First-principles data

rhombohedral AlLaO3, Mg-H pair (Mg_Al–H_i), lowest-energy configuration for each charge state | HSE (remark: rough, as the host's stress is far from linear; the supercell may bias an open shell's anisotropy; not checked against measurements) | strain derivative of the defect formation energy, dE_f/dε, for biaxial tension in the (001) plane, q = +1, E_F at the VBM -292 meV/% | rate of change of the formation energy with uniaxial-stress tensile strain along [100], q = +1, Fermi energy at the valence band edge, lowest value over orientations -87 meV/% | max. dE_f/dε over orientations (uniaxial stress ∥ [100], tensile ε > 0, q = +1, E_F = E_VBM) -30 meV/%
a C dangling bond (backed by three Si) near the interface of SiO2 on the polar faces of 4H-SiC (model 3), 0.8 Å into the 4H-SiC from interface 2, the C face, (000-1), of 4H-SiC against SiO2, total charge 0, reaction: C-H → bare C + H on a nearby anion | HSE (remark: one path at one site in one model; the end is hardly a minimum; this method missed its lab check) | E_TS − E_FS 0.03 eV | reaction energy, ΔE 2.96 eV
the reaction HCOOH* → COOH* + H* on Rh(111) precovered with 1.9 (EtCp) per nm², 1.57 nm² cell | optB88-vdW//rev-vdW-DF2 (remark: not checked against measurements) | reaction energy for separately adsorbed reactants and products -0.61 eV
amorphous form of Ga2O3, O atom (bonded to 3 Ga; 3.70 Å from the defect) at an O vacancy (charge 0; the missing O was bonded to 2 Ga; nearest metals Ga at 1.4 Å, Ga at 1.6 Å, Ga at 2.7 Å, Ga at 3.6 Å and Ga at 3.6 Å) | LAK on r2SCAN geometries (remark: such values missed their lab check; a learned potential made the glass) | ¹⁷O quadrupole coupling C_Q (eQV_zz/h) 5.15 MHz
zinc-blende GaAs (F-43m), Na on Ga's site, charge -1, spin 1/2, about C3v symmetry, nucleus: As with 4 Ga at 2.45 to 2.46 Å, 3.59 Å from the atom with the most spin, mean of 3 alike | HSE | ⁷⁵As nuclear quadrupole coupling constant 7.46 MHz | η 0.37 | spin density integrated over the atom's Voronoi cell 0.047 electrons | spin-up minus spin-down s occupation in the atom's PAW sphere 0.002 electrons | site-projected net spin of p character (PAW sphere) 0.027 electrons | d-projected spin magnetization within the atom's PAW sphere 0.001 electrons
amorphous In-Ga-Zn-O (In:Ga:Zn = 4:1:1), O atom (bonded to 3 In and 1 Ga; 2.47 Å from the defect) at an O vacancy (charge 0; the missing O was bonded to 4 In; nearest metals In at 1.8 Å, In at 2.0 Å, In at 2.4 Å, In at 2.7 Å and In at 3.6 Å) | HSE06 on r2SCAN geometries (remark: such values missed their lab check; a learned potential made the glass; it may ionize in a larger cell) | ¹⁷O quadrupole coupling C_Q (eQV_zz/h) -1.91 MHz
monoclinic HfO2 (P21/c), C on O's site next to a vacancy of O, on the O site with 4 Hf neighbours at a mean 2.20 Å and the O site with 3 Hf neighbours at a mean 2.08 Å, net spin 1 μB at charge +1 and 0 μB at charge 0 | r²SCAN (remark: one charge is never the lowest (negative U); the host also self-traps holes; such values missed their lab check) | spectral width of the emission at T = 0 K (h⁺ capture, initial q = 0) 0.46 eV
bare Co(0001), F atom (bonded to 3 Co of the surface; one of 2 alike) of the adsorbed product of the step WF5* → WF4* + F* (earlier: WF6 dissociates at its bond to F), coverage 1.19 per nm² | r2SCAN+rVV10 (remark: the product may have lower forms) | shortest F–Co bond length to the surface 2.00 Å | length of the longest bond from fluorine to surface cobalt 2.04 Å | height along the surface normal, measured from the adsorbate-free slab's topmost heavy atom 1.4 Å